Calculated properties

## orthorhombic Ti2GeO6 (C222), using the Ti2SnO6 cell parameters
GGA-PBE results
static dielectric constant ε_0: 8.9

## rhombohedral boron subphosphide (R-3m)
GGA-PBE results
static dielectric constant ε_0: 7.8

## wurtzite cadmium monosulfide (P6_3mc), -1.6% biaxial strain parallel to (0001)
GGA-PBE results
remark: doubtful
static dielectric constant ε_0: 9.8
experiment: unstrained CdS (hexagonal, P63mc): static permittivity 8.9 (single crystal)

## trigonal lanthanum oxyselenide (P-3m1), +1% biaxial strain parallel to (10-10)
GGA-PBEsol results
static dielectric constant ε_0: 16.8

## trigonal zinc monosulfide (P3m1)
r²SCAN results
static dielectric constant ε_0: 8.5
experiment: ZnS (phase not stated): static permittivity 8.37 (single crystal)

## trigonal InGa2Al3N6 (P3m1)
r²SCAN results
static dielectric constant ε_0: 9.4

## rhombohedral ordered Mg0.5Zn0.5O (R3m), +2.4% biaxial strain parallel to (0001)
GGA-PBEsol results
static dielectric constant ε_0: 8.1

## MgS (P63mc)
GGA-PBE results
static dielectric constant ε_0: 6.7
experiment: MgS (rock salt, Fm-3m): static permittivity 11